| Formula | Space group | Case | Functional | Remark | Result |
|---|---|---|---|---|---|
| RhO2 | P42/mnm | neutral Rh vacancy, 24-atom cell | r2SCAN | - | density of states within about 0.4 eV of the Fermi level 0.662 states/eV per atom |
| CrB-type NbB | Cmcm | C substituting for B, 1 in 14 | PBEsol | - | density of states within about 0.4 eV of the Fermi level 0.259 states/eV per atom |
| hexagonal titanium germanide (Ti$_{5}$Ge$_{3}$) | P6$_{3}$/mcm | manganese substituting for titanium (15-fold site), 1-in-20 replacement | PBEsol | - | density of states within about 0.4 eV of the Fermi level 0.741 states/eV per atom; spin polarisation near the Fermi level 3.05 %; net spin moment of the cell 3.422 μB; largest spin moment on one atom 2.985 μB |
| TiAg | P4/nmm | - | PBE | - | density of states within about 0.4 eV of the Fermi level 0.522 states/eV per atom |
| double perovskite Ba$_{2}$LiOsO$_{6}$ | - | neutral hydrogen interstitial defect, supercell of 30 atoms | LDA | doubtful | density of states within about 0.4 eV of the Fermi level 0.435 states/eV per atom |
| orthorhombic WSiGe | Pmmn | - | PBE | - | density of states within about 0.4 eV of the Fermi level 0.226 states/eV per atom |
| IrAl5Cu | P-6m2 | Au substituting for Al (site 6 of 6), 10% Au | PBEsol | - | density of states within about 0.4 eV of the Fermi level 0.414 states/eV per atom |
| Heusler MnNi$_{2}$Sb | - | tin substituting for antimony, 1-in-8 replacement | PBE | - | density of states within about 0.4 eV of the Fermi level 0.571 states/eV per atom; spin polarisation near the Fermi level -12.73 %; net spin moment of the cell 30.96 μB; largest spin moment on one atom 3.498 μB |
| tetragonal Li-Pd-Cd compound LiPd$_{6}$Cd | P4/mmm | - | r2SCAN | - | density of states within about 0.4 eV of the Fermi level 0.791 states/eV per atom |
| trigonal TiMoSe$_{2}$Te$_{2}$ | P3m1 | - | r2SCAN | - | density of states within about 0.4 eV of the Fermi level 0.304 states/eV per atom |
| WN | P63/mmc | neutral W vacancy (site 2 of 2), 32-atom cell | BLYP | - | density of states within about 0.4 eV of the Fermi level 0.323 states/eV per atom |
| hexagonal ordered Hf$_{0.5}$Zr$_{0.5}$N | P$\bar{6}$m2 | - | r2SCAN | - | density of states within about 0.4 eV of the Fermi level 0.249 states/eV per atom |